- Ag2ZnI4 (space group I-4): r²SCAN ρ 5.21 g/cc, cohesive energy E_c 2.23 eV per atom
- SnGe2 (space group No. 138): r²SCAN ρ 5.35 g/cc, energy relative to competing phases 119 meV per atom, cohesive energy E_c 3.55 eV per atom, DOS at the Fermi level 0.04 per eV per atom
- S (space group No. 13), NM calculation: r2SCAN+rVV10 ρ 2.18 g/cc, cohesive energy E_c 3.04 eV per atom [measured: S (Fddd): cohesive energy 276.98 kJ/mol (standard enthalpy of atomisation); S (rhombic α, Fddd): density 2.07 g/cm³ (293 K)]
- Pd3Te2 (space group Ia-3d): r²SCAN ρ 8.62 g/cc, energy relative to competing phases 189 meV per atom, cohesive energy E_c 3.58 eV per atom, DOS at the Fermi level 0.62 per eV per atom [measured: Pd3Te2 (Rh3Te2 type, Cmcm): density 9.87 g/cm³ (X-ray density, X-ray diffraction)]
- YFe2SiC (space group No. 63): GGA-PBEsol ρ 6.29 g/cc, energy relative to competing phases -27 meV per atom, DOS at the Fermi level 0.78 per eV per atom
- CaFeN2 (space group No. 43): r²SCAN ρ 4.16 g/cc, cohesive energy E_c 4.64 eV per atom, DOS at the Fermi level 0.25 per eV per atom
- Lu3ZnN (space group No. 221): r²SCAN ρ 10.25 g/cc, energy relative to competing phases 45 meV per atom, cohesive energy E_c 4.80 eV per atom, DOS at the Fermi level 0.29 per eV per atom
- Bi3NbO5 (space group No. 7): r2SCAN+rVV10 ρ 8.85 g/cc, energy relative to competing phases 95 meV per atom, cohesive energy E_c 4.91 eV per atom, DOS at the Fermi level 0.12 per eV per atom
- Ba2Sb (space group No. 139): r²SCAN ρ 5.03 g/cc, energy relative to competing phases 27 meV per atom, cohesive energy E_c 3.29 eV per atom, DOS at the Fermi level 0.42 per eV per atom [measured: density 5.23 g/cm³ (La2Sb type, X-ray diffraction)]
- PdB3 (space group No. 2): r²SCAN ρ 6.16 g/cc, energy relative to competing phases 60 meV per atom, cohesive energy E_c 5.71 eV per atom, DOS at the Fermi level 0.11 per eV per atom
- MnScInAlO6 (space group No. 156): r²SCAN ρ 5.13 g/cc, energy relative to competing phases 37 meV per atom, cohesive energy E_c 5.78 eV per atom
- Sr2LaTaO6 (space group No. 2): r²SCAN ρ 6.56 g/cc, cohesive energy E_c 6.63 eV per atom